Simulation summary

We ran optB88-vdW on In3Ga3P5As in P3m1 (+1% uniaxial strain along [1-100]) and found that its calculated min. direct gap is 0.479 eV.
We ran PBEsol+D3(BJ) on wurtzite CdSe in P63mc (+2.25% shear strain between [11-20] and [0001]) and found that its calculated min. direct gap is 0.757 eV. Experiment gives unstrained CdSe (P63mc) a band gap of 1.7 eV (300 K).
We ran PBE0 on TiSi3O8 in P2/m (+1.5% biaxial strain in the (001) plane, other dimensions held) and found that its calculated min. direct gap is 3.576 eV.
When AgCd2GaS2Se2 in Cm is calculated with hybrid DFT (HSE06), the calculated min. direct gap is 0.990 eV.
When InAlO3 in R3c (biaxially strained by -0.5% in the (0001) plane) is calculated with optB88-vdW, the calculated min. direct gap is 2.606 eV.
When MgSn3Zn2O6 in Cmm2 is calculated with HSE06+D3(BJ), the calculated min. direct gap is 1.437 eV.
When SnSi3Bi4S4 in P1 is calculated with HSE06+D3(BJ), the calculated min. direct gap is 1.073 eV.
We ran hybrid DFT (HSE06) on MoSiGe in P3212 (biaxially strained by -0.75% in the (11-20) plane) and found that its calculated min. direct gap is 0.935 eV.
We ran DFT (r2SCAN) on Cu2ZnSiSe4 in Pmn21 and found that its calculated min. direct gap is 0.927 eV. Experiment gives it a smallest direct gap of 2.35 eV (wurtz-stannite, 300 K).
We ran evGW0@PBEsol on InGa3Al2N6 in C222 (biaxially strained by -2% in the (001) plane) and found that its calculated min. direct gap is 3.061 eV.
When Pb3O4 in Pbam (at 3 GPa) is calculated with BEEF-vdW, the calculated min. direct gap is 1.755 eV.
When CdSc2O4 in Fd-3m (at 4 GPa) is calculated with hybrid DFT (HSE06), the calculated min. direct gap is 4.589 eV, the Voigt–Reuss–Hill shear modulus is 61.46 GPa, the Hill-averaged Young's modulus is 164.8 GPa, the second-order elastic constant C11 is 225.0 GPa, the second-order elastic constant C12 is 146.4 GPa and the second-order elastic constant C44 is 82.92 GPa.
We ran HSE06+D3(BJ) on Hf2Sn3Se10 in P-3m1 and found that its calculated min. direct gap is 1.655 eV.
When HfTiS4 in P-3m1 is calculated with HISS+SOC, the calculated min. direct gap is 1.493 eV.
We ran hybrid DFT (HSE06) on Pb2CdSnSe4 in R3m and found that its calculated min. direct gap is 0.680 eV.
We ran hybrid DFT (HSE06) on Cs3RhF6 in C2/m and found that its calculated min. direct gap is 4.694 eV.
We ran mTASK on PdO2F2 in P-1 (+2.4% biaxial strain in the (100) plane) and found that its calculated min. direct gap is 1.514 eV.
When C6H5AsO3 in P21/m (at 1 GPa) is calculated with TPSS, the calculated min. direct gap is 2.469 eV.
When Li2MgTiS4 in I-4 is calculated with DFT (r2SCAN), the calculated min. direct gap is 2.935 eV.
We ran rSCAN on NiZnC4N4 in P42/mcm (at 9 GPa) and found that its calculated min. direct gap is 2.862 eV.
When CdMg3Se4 in Pmm2 is calculated with DFT-PBEsol, the calculated min. direct gap is 1.868 eV.
We ran DFT (r2SCAN) on Ba2TlSbO6 in Fm-3m (biaxially strained by -3% in the (001) plane) and found that its calculated min. direct gap is 0.641 eV.
We ran TASK on PbCdSTe in R3m (at 0.5 GPa) and found that its calculated min. direct gap is 1.318 eV.
When BaPtO3 in P63/mmc (constrained to the BaNiO3 lattice) is calculated with DD-r2SCANH, the calculated min. direct gap is 2.400 eV.